First-principles data

Crystal & Symmetry & Theory & Computed band gap [eV] \\
\hline
InAsS$_{3}$ & C2/m, no. 12 & sX-LDA & 1.29 \\